Si-Si back-bond oxidation of corner SiF-Si on an H-saturated Si10 cluster mimicking a (111) silicon face, by HO$_2$⁻ anions in water, 1 M etchant, +3 explicit H2O, multi-step oxidation / ωB97M-V/SMD//B3LYP-D4 (remark: this method missed its lab check) / electronic part (gas phase) of the Gibbs activation barrier at 25 °C: 39.7 kJ/mol / continuum solvation component of the Gibbs free energy barrier at 25 °C: 15.9 kJ/mol / zero-point correction to the Gibbs free energy barrier at 25 °C: -3.0 kJ/mol / thermal enthalpy component of the free energy barrier at 25 °C: -0.5 kJ/mol / entropic contribution (−TΔS‡) to the Gibbs free energy of activation at 25 °C: -0.1 kJ/mol
the aqueous cleavage of the W-O bond of WO2(OH)-OWO2OH (a cluster model of WO3) by F⁻, 3 further explicit waters, etchant at 1 mol/L, a path on which the metal first binds the new group / ωB97M-V/SMD//B3LYP-D4 (remark: this method missed its lab check; rough, as its top isn't a saddle; the metal has fewer neighbors than in many solids, so may react far more easily than its film; the metal may hold too few waters; ωB97M-V's barriers on metals are below measured ones; forms with a further bridge, which can be much lower, were left out) / electronic part (gas phase) of the Gibbs activation barrier at 25 °C: 70.7 kJ/mol / continuum solvation component of the Gibbs free energy barrier at 25 °C: -30.9 kJ/mol / zero-point correction to the Gibbs free energy barrier at 25 °C: -8.1 kJ/mol / thermal enthalpy component of the free energy barrier at 25 °C: -0.6 kJ/mol / entropic contribution (−TΔS‡) to the Gibbs free energy of activation at 25 °C: 2.1 kJ/mol
the aqueous cleavage of the Si-O bond of Si(OSiH3)2(SiH3)-OSiH3 (a cluster model of silicon's native oxide) by H3PO4, 3 further explicit waters, etchant at 1 mol/L, associative path / ωB97M-V/SMD//B3LYP-D4 (remark: this method missed its lab check) / electronic part (gas phase) of the Gibbs activation barrier at 25 °C: -88.7 kJ/mol / continuum solvation component of the Gibbs free energy barrier at 25 °C: 77.6 kJ/mol / zero-point correction to the Gibbs free energy barrier at 25 °C: 15.7 kJ/mol / thermal enthalpy component of the free energy barrier at 25 °C: -7.7 kJ/mol / entropic contribution (−TΔS‡) to the Gibbs free energy of activation at 25 °C: 79.5 kJ/mol
breaking of the Ge-Si bond in a cluster model of SiGe, Ge(SiH$_3$)(OH)$_2$-SiH$_3$, on reaction with OH⁻ in the aqueous phase, plus 6 explicit H2O, etchant conc. 1 M, proceeding associatively / ωB97M-V/SMD//B3LYP-D4 (remark: this method missed its lab check; ωB97M-V's barriers for Ge and SiGe are far above those from measured etch rates) / electronic part (gas phase) of the Gibbs activation barrier at 25 °C: -43.6 kJ/mol / continuum solvation component of the Gibbs free energy barrier at 25 °C: 59.9 kJ/mol / zero-point correction to the Gibbs free energy barrier at 25 °C: -1.0 kJ/mol / thermal enthalpy component of the free energy barrier at 25 °C: -0.6 kJ/mol / entropic contribution (−TΔS‡) to the Gibbs free energy of activation at 25 °C: 54.8 kJ/mol
the aqueous cleavage of the Si-O bond of Si(CH3)(OH)2-OSiH3 (a cluster model of a low-k organosilicate) by acid hydrolysis with H3O⁺, 6 further explicit waters, etchant at 1 mol/L, associative path / ωB97M-V/SMD//B3LYP-D4 (remark: this method missed its lab check; probably too high, as the hydronium must stay beside the bond) / electronic part (gas phase) of the Gibbs activation barrier at 25 °C: -29.4 kJ/mol / continuum solvation component of the Gibbs free energy barrier at 25 °C: 45.8 kJ/mol / zero-point correction to the Gibbs free energy barrier at 25 °C: 6.6 kJ/mol / thermal enthalpy component of the free energy barrier at 25 °C: -0.1 kJ/mol / entropic contribution (−TΔS‡) to the Gibbs free energy of activation at 25 °C: 51.8 kJ/mol
the aqueous cleavage of the Si-Si bond of Si(OH)F-Si on an edge of a ten-atom cage cut from silicon and capped with H, as on a (100) face (a cluster model of silicon) by acid hydrolysis with H3O⁺, 3 further explicit waters, etchant at 1 mol/L, associative path / ωB97M-V/SMD//B3LYP-D4 (remark: this method missed its lab check; probably too high, as the hydronium must stay beside the bond) / electronic part (gas phase) of the Gibbs activation barrier at 25 °C: 210.6 kJ/mol / continuum solvation component of the Gibbs free energy barrier at 25 °C: -162.3 kJ/mol / zero-point correction to the Gibbs free energy barrier at 25 °C: 11.4 kJ/mol / thermal enthalpy component of the free energy barrier at 25 °C: -6.4 kJ/mol / entropic contribution (−TΔS‡) to the Gibbs free energy of activation at 25 °C: 65.8 kJ/mol
cleavage of W-O in WO$_2$(OH)-OWO$_2$OH by HOOC-COOH in water, WO$_2$(OH)-OWO$_2$OH being a cluster model of WO$_3$, 3 additional explicit waters, etchant concentration 1 mol/L, via initial coordination of the entering group to the metal / ωB97M-V/SMD//B3LYP-D4 (remark: this method missed its lab check; the metal has fewer neighbors than in many solids, so may react far more easily than its film; the metal may hold too few waters; ωB97M-V's barriers on metals are below measured ones; forms with a further bridge, which can be much lower, were left out) / electronic part (gas phase) of the Gibbs activation barrier at 25 °C: 37.8 kJ/mol / continuum solvation component of the Gibbs free energy barrier at 25 °C: 1.8 kJ/mol / zero-point correction to the Gibbs free energy barrier at 25 °C: -1.8 kJ/mol / thermal enthalpy component of the free energy barrier at 25 °C: -0.3 kJ/mol / entropic contribution (−TΔS‡) to the Gibbs free energy of activation at 25 °C: -0.5 kJ/mol
wet-etch step in which HF in water breaks the Ta-O bond of the Ta$_2$O$_5$ cluster model TaO(OH)$_2$-OTaO(OH)$_2$, 3 additional explicit waters, etchant concentration 1 mol/L, via initial coordination of the entering group to the metal / ωB97M-V/SMD//B3LYP-D4 (remark: this method missed its lab check; the metal has fewer neighbors than in many solids, so may react far more easily than its film; the metal may hold too few waters; ωB97M-V's barriers on metals are below measured ones; forms with a further bridge, which can be much lower, were left out) / electronic part (gas phase) of the Gibbs activation barrier at 25 °C: 44.0 kJ/mol / continuum solvation component of the Gibbs free energy barrier at 25 °C: 33.7 kJ/mol / zero-point correction to the Gibbs free energy barrier at 25 °C: -7.4 kJ/mol / thermal enthalpy component of the free energy barrier at 25 °C: -3.7 kJ/mol / entropic contribution (−TΔS‡) to the Gibbs free energy of activation at 25 °C: 7.0 kJ/mol
wet-etch step cleaving the Ge-H bond of GeH(SiH$_3$)$_2$-H (SiGe cluster model) with OH⁻ and N(CH$_3$)$_4$⁺ in water, direct reaction with 1 M pre-associated etchant without forming an adduct, 3 extra explicit solvent waters / ωB97M-V/SMD//B3LYP-D4 (remark: this method missed its lab check; rough, as its top isn't a saddle; ωB97M-V's barriers for Ge and SiGe are far above those from measured etch rates) / electronic part (gas phase) of the Gibbs activation barrier at 25 °C: 82.0 kJ/mol / continuum solvation component of the Gibbs free energy barrier at 25 °C: -3.3 kJ/mol / zero-point correction to the Gibbs free energy barrier at 25 °C: -3.1 kJ/mol / thermal enthalpy component of the free energy barrier at 25 °C: 3.4 kJ/mol / entropic contribution (−TΔS‡) to the Gibbs free energy of activation at 25 °C: 45.5 kJ/mol
the aqueous cleavage of the Hf-O bond of Hf(OH)3-OHf(OH)3 (a cluster model of HfO2) by HF2⁻, no further explicit waters, etchant at 1 mol/L, a path on which the metal first binds the new group / ωB97M-V/SMD//B3LYP-D4 (remark: this method missed its lab check; a lower path may exist; the metal has fewer neighbors than in many solids, so may react far more easily than its film; the metal may hold too few waters; with so few waters the barrier may be far off; ωB97M-V's barriers on metals are below measured ones; forms with a further bridge, which can be much lower, were left out) / electronic part (gas phase) of the Gibbs activation barrier at 25 °C: 44.8 kJ/mol / continuum solvation component of the Gibbs free energy barrier at 25 °C: 11.3 kJ/mol / zero-point correction to the Gibbs free energy barrier at 25 °C: -0.7 kJ/mol / thermal enthalpy component of the free energy barrier at 25 °C: -3.1 kJ/mol / entropic contribution (−TΔS‡) to the Gibbs free energy of activation at 25 °C: 6.1 kJ/mol
the aqueous cleavage of the Si-Ge bond of Si(OH)-Ge at a corner of a ten-atom cage cut from silicon and capped with H, as on a (111) face, with Si elsewhere (a cluster model of SiGe) by HF, 3 further explicit waters, etchant at 1 mol/L, associative path / ωB97M-V/SMD//B3LYP-D4 (remark: this method missed its lab check; rough, as its top isn't a saddle; ωB97M-V's barriers for Ge and SiGe are far above those from measured etch rates) / electronic part (gas phase) of the Gibbs activation barrier at 25 °C: 48.2 kJ/mol / continuum solvation component of the Gibbs free energy barrier at 25 °C: -34.6 kJ/mol / zero-point correction to the Gibbs free energy barrier at 25 °C: 1.6 kJ/mol / thermal enthalpy component of the free energy barrier at 25 °C: 1.9 kJ/mol / entropic contribution (−TΔS‡) to the Gibbs free energy of activation at 25 °C: 46.9 kJ/mol
wet-etch step in which H$_3$PO$_4$ in water breaks the Ga-O bond of the Ga$_2$O$_3$ cluster model Ga(OH)F(H$_2$O)-OGa(OH)$_2$(H$_2$O), 3 additional explicit waters, etchant concentration 1 mol/L, via initial coordination of the entering group to the metal / ωB97M-V/SMD//B3LYP-D4 (remark: this method missed its lab check; the metal has fewer neighbors than in many solids, so may react far more easily than its film; the metal may hold too few waters; ωB97M-V's barriers on metals are below measured ones; forms with a further bridge, which can be much lower, were left out) / electronic part (gas phase) of the Gibbs activation barrier at 25 °C: 79.8 kJ/mol / continuum solvation component of the Gibbs free energy barrier at 25 °C: -15.8 kJ/mol / thermal enthalpy component of the free energy barrier at 25 °C: -1.4 kJ/mol / entropic contribution (−TΔS‡) to the Gibbs free energy of activation at 25 °C: 1.7 kJ/mol
the aqueous cleavage of the Si-C bond of Si(OH)3-CF3 (a cluster model of a low-k film, as made or after a plasma) by water, 3 further explicit waters, in pure water, associative path / ωB97M-V/SMD//B3LYP-D4 (remark: this method missed its lab check) / electronic part (gas phase) of the Gibbs activation barrier at 25 °C: 62.7 kJ/mol / continuum solvation component of the Gibbs free energy barrier at 25 °C: -27.8 kJ/mol / zero-point correction to the Gibbs free energy barrier at 25 °C: 8.8 kJ/mol / thermal enthalpy component of the free energy barrier at 25 °C: -3.9 kJ/mol / entropic contribution (−TΔS‡) to the Gibbs free energy of activation at 25 °C: 51.9 kJ/mol
acidic Zr–N hydrolysis of ZrF$_3$-NHZr(OH)$_3$ (oxidized Zr nitride surface cluster) with H$_3$O⁺(aq), 3 additional explicit water molecules, 1 M etchant, hydrolysis / ωB97M-V/SMD//B3LYP-D4 (remark: this method missed its lab check; the metal has fewer neighbors than in many solids, so may react far more easily than its film; the metal may hold too few waters; ωB97M-V's barriers on metals are below measured ones; forms with a further bridge, which can be much lower, were left out) / electronic part (gas phase) of the Gibbs activation barrier at 25 °C: 117.3 kJ/mol / continuum solvation component of the Gibbs free energy barrier at 25 °C: -49.1 kJ/mol / zero-point correction to the Gibbs free energy barrier at 25 °C: -5.8 kJ/mol / thermal enthalpy component of the free energy barrier at 25 °C: -0.3 kJ/mol / entropic contribution (−TΔS‡) to the Gibbs free energy of activation at 25 °C: 0.3 kJ/mol
Zn–O cleavage by HF(aq) in Zn(OH)(H$_2$O)$_2$–OGa(OH)$_2$(H$_2$O) (In, Ga, Zn or Sn oxide model cluster, e.g. for IGZO or ITO), 3 additional explicit waters, etchant concentration 1 mol/L, via initial coordination of the entering group to the metal / ωB97M-V/SMD//B3LYP-D4 (remark: this method missed its lab check; the metal has fewer neighbors than in many solids, so may react far more easily than its film; the metal may hold too few waters; ωB97M-V's barriers on metals are below measured ones; forms with a further bridge, which can be much lower, were left out) / electronic part (gas phase) of the Gibbs activation barrier at 25 °C: 44.0 kJ/mol / continuum solvation component of the Gibbs free energy barrier at 25 °C: -20.7 kJ/mol / zero-point correction to the Gibbs free energy barrier at 25 °C: 4.0 kJ/mol / thermal enthalpy component of the free energy barrier at 25 °C: -2.7 kJ/mol / entropic contribution (−TΔS‡) to the Gibbs free energy of activation at 25 °C: 6.0 kJ/mol
H$_2$F$_3$⁻-induced Si–N scission of Si(OSiH$_3$)(NH$_2$)$_2$-NHSiH$_3$ (SiON cluster model) in water, plus 3 explicit H2O, etchant conc. 1 M, proceeding associatively / ωB97M-V/SMD//B3LYP-D4 (remark: this method missed its lab check; probably overstates the barrier, as another protonated group would leave first; ωB97M-V's Si-N barriers are far below those from measured etch rates) / electronic part (gas phase) of the Gibbs activation barrier at 25 °C: 92.3 kJ/mol / continuum solvation component of the Gibbs free energy barrier at 25 °C: -32.3 kJ/mol / zero-point correction to the Gibbs free energy barrier at 25 °C: -4.5 kJ/mol / thermal enthalpy component of the free energy barrier at 25 °C: -2.2 kJ/mol / entropic contribution (−TΔS‡) to the Gibbs free energy of activation at 25 °C: 4.2 kJ/mol
breaking of the Cd-S bond in a cluster model of CdS, Cd(OH)(H$_2$O)$_2$-SH, on reaction with OH⁻ in the aqueous phase, 3 additional explicit water molecules, 1 M etchant, hydrolysis / ωB97M-V/SMD//B3LYP-D4 (remark: this method missed its lab check; the metal has fewer neighbors than in many solids, so may react far more easily than its film; the metal may hold too few waters; ωB97M-V's barriers on metals are below measured ones) / electronic part (gas phase) of the Gibbs activation barrier at 25 °C: 110.9 kJ/mol / continuum solvation component of the Gibbs free energy barrier at 25 °C: -42.9 kJ/mol / zero-point correction to the Gibbs free energy barrier at 25 °C: -5.5 kJ/mol / thermal enthalpy component of the free energy barrier at 25 °C: 0.8 kJ/mol / entropic contribution (−TΔS‡) to the Gibbs free energy of activation at 25 °C: -2.5 kJ/mol
aqueous cleavage of the Sn-O bond of Sn(OH)3-OGa(OH)2(H2O) (a cluster model of an oxide of In, Ga, Zn or Sn, such as IGZO or ITO) by water, model with 3 extra explicit waters, bond hydrolysis in pure water / ωB97M-V/SMD//B3LYP-D4 (remark: this method missed its lab check; the metal has fewer neighbors than in many solids, so may react far more easily than its film; the metal may hold too few waters; ωB97M-V's barriers on metals are below measured ones; forms with a further bridge, which can be much lower, were left out) / electronic part (gas phase) of the Gibbs activation barrier at 25 °C: 17.3 kJ/mol / continuum solvation component of the Gibbs free energy barrier at 25 °C: 37.1 kJ/mol / zero-point correction to the Gibbs free energy barrier at 25 °C: -0.5 kJ/mol / entropic contribution (−TΔS‡) to the Gibbs free energy of activation at 25 °C: 2.2 kJ/mol
aqueous oxidation of the Si-B bond of SiH2(OH)-BH3⁻ (a cluster model of boron-doped silicon) by H2O2 with HF, microsolvated by 3 additional waters, 1 M etchant with its components preassociated, oxidation in a single step / ωB97M-V/SMD//B3LYP-D4 (remark: this method missed its lab check; another of the molecules may react from a side branch more easily; B3LYP-D4 and ωB97M-V disagree, so the saddle may be misplaced; probably too high, as this functional overestimates saddles with a long O-O bond) / electronic part (gas phase) of the Gibbs activation barrier at 25 °C: -26.4 kJ/mol / continuum solvation component of the Gibbs free energy barrier at 25 °C: 106.3 kJ/mol / zero-point correction to the Gibbs free energy barrier at 25 °C: 3.9 kJ/mol / thermal enthalpy component of the free energy barrier at 25 °C: -0.7 kJ/mol / entropic contribution (−TΔS‡) to the Gibbs free energy of activation at 25 °C: 50.7 kJ/mol
hydrolytic Hf–N bond scission by H2O in aqueous solution (oxidised hafnium nitride surface modelled as a Hf(OH)$_3$-NH$_2$ cluster), model with 3 extra explicit waters, bond hydrolysis in pure water / ωB97M-V/SMD//B3LYP-D4 (remark: this method missed its lab check; the metal has fewer neighbors than in many solids, so may react far more easily than its film; the metal may hold too few waters; ωB97M-V's barriers on metals are below measured ones) / electronic part (gas phase) of the Gibbs activation barrier at 25 °C: 40.8 kJ/mol / continuum solvation component of the Gibbs free energy barrier at 25 °C: -0.3 kJ/mol / zero-point correction to the Gibbs free energy barrier at 25 °C: 3.8 kJ/mol / thermal enthalpy component of the free energy barrier at 25 °C: -3.2 kJ/mol / entropic contribution (−TΔS‡) to the Gibbs free energy of activation at 25 °C: 5.3 kJ/mol
aqueous wet-etch step in which water, with help from NH$_3$, breaks the Si-O bond of the low-k OSG model Si(CH$_3$)$_2$(OH)-OSiH$_3$, plus 3 explicit H2O, etchant conc. 1 M, proceeding associatively / ωB97M-V/SMD//B3LYP-D4 (remark: this method missed its lab check) / electronic part (gas phase) of the Gibbs activation barrier at 25 °C: 9.1 kJ/mol / continuum solvation component of the Gibbs free energy barrier at 25 °C: -0.9 kJ/mol / zero-point correction to the Gibbs free energy barrier at 25 °C: 15.7 kJ/mol / thermal enthalpy component of the free energy barrier at 25 °C: -5.2 kJ/mol / entropic contribution (−TΔS‡) to the Gibbs free energy of activation at 25 °C: 65.2 kJ/mol
HF-mediated Si–N bond breaking with H$_3$O⁺ participation in the Si(NHSiH$_3$)$_2$(NH$_2$)-NH$_2$ cluster model of SiN_x in aqueous media, explicit solvation by 3 extra waters, 1 molar etchant in preassociated form, associative channel / ωB97M-V/SMD//B3LYP-D4 (remark: this method missed its lab check; rough, as its top isn't a saddle; ωB97M-V's Si-N barriers are far below those from measured etch rates) / electronic part (gas phase) of the Gibbs activation barrier at 25 °C: 10.8 kJ/mol / continuum solvation component of the Gibbs free energy barrier at 25 °C: 46.3 kJ/mol / zero-point correction to the Gibbs free energy barrier at 25 °C: -15.2 kJ/mol / thermal enthalpy component of the free energy barrier at 25 °C: 4.1 kJ/mol / entropic contribution (−TΔS‡) to the Gibbs free energy of activation at 25 °C: -11.6 kJ/mol
wet-etch step in which HF in water breaks the Sn-O bond of the SnO$_2$ cluster model SnF$_3$-OSn(OH)$_3$, 3 additional explicit waters, etchant concentration 1 mol/L, via initial coordination of the entering group to the metal / ωB97M-V/SMD//B3LYP-D4 (remark: this method missed its lab check; the metal has fewer neighbors than in many solids, so may react far more easily than its film; the metal may hold too few waters; ωB97M-V's barriers on metals are below measured ones; forms with a further bridge, which can be much lower, were left out) / electronic part (gas phase) of the Gibbs activation barrier at 25 °C: 28.3 kJ/mol / continuum solvation component of the Gibbs free energy barrier at 25 °C: 44.2 kJ/mol / zero-point correction to the Gibbs free energy barrier at 25 °C: -2.2 kJ/mol / thermal enthalpy component of the free energy barrier at 25 °C: 0.0 kJ/mol / entropic contribution (−TΔS‡) to the Gibbs free energy of activation at 25 °C: -1.1 kJ/mol
the aqueous cleavage of the Si-Si bond of SiHF-Si on an edge of a ten-atom cage cut from silicon and capped with H, as on a (100) face (a cluster model of silicon) by NH2O⁻, 3 further explicit waters, etchant at 1 mol/L, associative path / ωB97M-V/SMD//B3LYP-D4 (remark: this method missed its lab check; another path, with a much lower barrier, may be taken instead) / electronic part (gas phase) of the Gibbs activation barrier at 25 °C: 65.7 kJ/mol / continuum solvation component of the Gibbs free energy barrier at 25 °C: -6.1 kJ/mol / zero-point correction to the Gibbs free energy barrier at 25 °C: -7.4 kJ/mol / thermal enthalpy component of the free energy barrier at 25 °C: -2.5 kJ/mol / entropic contribution (−TΔS‡) to the Gibbs free energy of activation at 25 °C: 4.2 kJ/mol